According to r2SCAN+rVV10, KTcO4 (space group Pbcn) has a density of 3.27 g/cm³, an energy above competing phases of 23 meV/atom and a cohesive energy of 5.00 eV/atom.
At the r2SCAN level, AgPS (space group Pnma) shows a density of 4.55 g/cm³, an energy above competing phases of 35 meV/atom and a cohesive energy of 3.23 eV/atom.
At the r2SCAN level, Ta8Nb4N11(01-12) surface (space group R-3m) shows a surface energy of 2.97 J/m2.
At the r2SCAN level, hcp Ti(20-21) surface shows a surface energy of 2.21 J/m2. Experimentally, Ti (P63/mmc) has a mean surface energy of 1.7 J/m².
At the r2SCAN level, Rb3Ti8N12 (space group P-3m1) shows a shear modulus of 37 GPa and a Young's modulus of 101 GPa.
At the r2SCAN+rVV10 level, ScTe (space group Fm-3m) shows a net magnetic moment of 0.00 μB/atom.
At the HSE06 with spin-orbit coupling where it matters, averaged at 300 K, over all directions level, MgGeN2 (space group I-42d) shows a mean hole mass in HSE06 of 0.97 mₑ.
According to r2SCAN, Cd2BeO3 (space group Cmcm) has a net magnetic moment of 0.00 μB/atom.
At the HSE06, as a correction to r2SCAN level, the (001) surface of Ba3SrBi2RhIrO10 (space group C2) (remark: from the mean of two faces 0.4 eV apart) shows an ionisation energy by HSE06 of 3.01 eV and an electron affinity by HSE06 of 1.64 eV.
At the r2SCAN+rVV10 level, Yb3SiO(021) surface (space group Pnma) (remark: perhaps lowered by a distortion) shows a surface energy of 1.35 J/m2.
At the r2SCAN level, TaW3Mo16N10 (space group Imm2) shows a density of 11.03 g/cm³, an energy above competing phases of 85 meV/atom and a states at Fermi level of 0.51 per eV per atom.
At the r2SCAN level, Mg8Ga11Sn8As27(100) surface (space group I-4) shows an ionization energy of 5.05 eV.
At the HSE06 with spin-orbit coupling where it matters, over all directions level, Ba4Sn3O10 (space group I4/mmm) shows a mean electron effective mass of 0.35 m_e.
At the r2SCAN level, FeTaO4 (space group P-42_1m) shows a bulk modulus of 220 GPa.
According to PBEsol ΔSCF, Ca2Gd4Al7Si3O23N (space group C2) has a Stokes shift of Ce³⁺ of 0.29 eV.
At the r2SCANh level, ZnBe3Te4 (space group P-43m) shows a net magnetic moment of 0.00 μB/atom.